Simulation summary

## BaSrCo4O8 (space group #162)
PET-OMat-S (machine-learned potential) results
remark: not the ground state
shear modulus (Hill average): 15.73 GPa
Young's modulus (Hill average): 44.26 GPa
elastic constant C11: 103.1 GPa
elastic constant C12: 91.31 GPa
elastic constant C13: 52.81 GPa
elastic constant C33: 116.0 GPa

## MgZr2ScRu2 (space group #107)
DFT (PBEsol) results
volume: 18.3 Å³ per atom

## SrMoS3 (space group #221)
BEEF-vdW results
volume: 22.0 Å³ per atom

## TiMoTaO6 (space group P-31c)
SevenNet-0 (machine-learned potential) results
bulk modulus: 164 GPa

## Al2Se3S2 (space group #8), uniaxially strained by -2% along [010]
r2SCAN meta-GGA results
hole mass (harmonic mean over directions): 1.972 m_e
energy relative to the unstrained cell: 2.925 meV/atom
uniaxial stress, positive in tension: -1.913 GPa

## NaHf2N3 (space group #164)
DFT-LDA results
mean electron effective mass: 0.59 electron masses

## Ga3AlNAs3 (space group P3m1)
HSE06 hybrid DFT results
calculated band gap: 0.00 eV

## yttrium triiodide (space group #176), constrained to the NpI3 lattice
DFT (PBEsol) results
remark: without LO-TO splitting
highest zone-center phonon frequency: 137 cm⁻¹